Formula & Symmetry & Method & ΔEf [eV per atom] \\
\hline
Li₂CaNpS₄ & I-4m2, no. 119 & DFT-r2SCAN & -1.89 \\
C₈H₁₀N₁₄O₄ & P-1, no. 2 & r²SCAN+rVV10 & 0.04 \\